{"compound": "Pnma Cr3C2(001) on P4/mbm Ta3B2(111)", "method": "r2SCAN+rVV10", "work of separation per unit area [J/m^2]": 5.22, "minimum interfacial distance [Å]": 2.14, "contact potential across the interface [eV]": 0.339}
{"compound": "hexagonal WC(10-10)/cubic VN(100) stack", "method": "r2SCAN+rVV10", "work of separation per unit area [J/m^2]": 3.87, "minimum interfacial distance [Å]": 2.17, "contact potential across the interface [eV]": 1.64}
{"compound": "bcc Cs(100)/cubic SrS(100) stack", "method": "r2SCAN+rVV10", "remark": "this method failed a lab check: work of separation", "work of separation per unit area [J/m^2]": 0.198}
{"compound": "defect chalcopyrite ZnIn2Te4(100)/antiferroelectric PbZrO3(001) stack", "method": "r2SCAN+rVV10", "work of separation per unit area [J/m^2]": 0.306, "minimum interfacial distance [Å]": 2.58, "interface dipole [eV]": 0.150}
{"compound": "face-centered cubic Au(100)/orthorhombic perovskite BaPbO3(121) stack", "method": "r2SCAN+rVV10", "remark": "this method failed a lab check: work of separation", "work of separation per unit area [J/m^2]": 1.46}
{"compound": "cubic CoSi(110)/tetragonal AgInS2(101) stack", "method": "r2SCAN+rVV10", "remark": "this method failed a lab check: work of separation", "work of separation per unit area [J/m^2]": 1.39}
{"compound": "tetragonal Mn2Au(110)/cubic InP(111)B stack", "method": "r2SCAN+rVV10", "remark": "this method failed a lab check: work of separation", "work of separation per unit area [J/m^2]": 2.09}
{"compound": "tetragonal Ba4As2O(001)/orthorhombic Si2CN4(100) stack", "method": "r2SCAN+rVV10", "work of separation per unit area [J/m^2]": 0.796, "minimum interfacial distance [Å]": 2.42, "interface dipole [eV]": -1.67}
{"compound": "face-centered cubic Au(111)/tetragonal Zr3GeO8(101) stack", "method": "r2SCAN+rVV10", "remark": "this method failed a lab check: work of separation", "work of separation per unit area [J/m^2]": 0.923}
{"compound": "orthorhombic SrCaSi(001)/rhombohedral KNdS2(10-11) stack, lattice match 2", "method": "r2SCAN+rVV10", "work of separation per unit area [J/m^2]": 0.688, "minimum interfacial distance [Å]": 2.76, "interface dipole [eV]": 0.150}
{"compound": "orthorhombic SnWO4(110)/cubic C(100) stack, lattice match 3", "method": "r2SCAN+rVV10", "work of separation per unit area [J/m^2]": 0.674, "minimum interfacial distance [Å]": 1.38, "interface dipole [eV]": -0.573}
{"compound": "tetragonal TiAl3(001)/tetragonal TmOI(001) stack", "method": "r2SCAN+rVV10", "remark": "this method failed a lab check: work of separation", "work of separation per unit area [J/m^2]": 0.678}
{"compound": "orthorhombic NiSi(111)/hexagonal TaS2(0001) stack", "method": "r2SCAN+rVV10", "work of separation per unit area [J/m^2]": 1.72, "minimum interfacial distance [Å]": 2.09, "contact potential across the interface [eV]": -1.58}
{"compound": "B3 BeTe(110)/tetragonal K2HgO2(001) stack", "method": "r2SCAN+rVV10", "work of separation per unit area [J/m^2]": 0.174, "minimum interfacial distance [Å]": 3.45, "interface dipole [eV]": 0.491}
{"compound": "cation-ordered rock-salt Li3NbO4(110)/half-Heusler NbFeSb(110) stack", "method": "r2SCAN+rVV10", "work of separation per unit area [J/m^2]": 0.887, "minimum interfacial distance [Å]": 2.02, "interface dipole [eV]": -1.06}
{"compound": "Pm-3m NiAl(110) on R3m BaTiO3(11-20)", "method": "r2SCAN+rVV10", "remark": "this method failed a lab check: work of separation", "work of separation per unit area [J/m^2]": 1.31}